formula  symmetry  system  functional  result
kotulskite (palladium monotelluride)  P6_3/mmc  -3.6% strain along the [0001] axis, no transverse cell relaxation  PBEsol+SOC  density of states within about 0.2 eV of the Fermi energy 0.499 states/eV per atom; mean carrier speed at the Fermi energy 5.674 10⁵ m/s
TiAl3-type TaGa3  -  in the unit cell of TaAl3  r²SCAN  density of states within about 0.2 eV of the Fermi energy 0.166 states/eV per atom; VRH shear modulus G 89.06 GPa; VRH Young's modulus 220.0 GPa; single-crystal elastic constant C11 240.8 GPa; single-crystal elastic constant C12 91.45 GPa; single-crystal elastic constant C13 74.64 GPa